First-principles data

- Mg-doped wurtzite ZnO with Mg on 16.7% of cation sites, (0001) thin film under -3% biaxial strain, one quasirandom Zn40Mg8O48 supercell, monodomain state: r²SCAN+rVV10 (remark: not checked against measurements) C11 216 GPa, C12 139 GPa, C13 126 GPa, C33 279 GPa, C44 31 GPa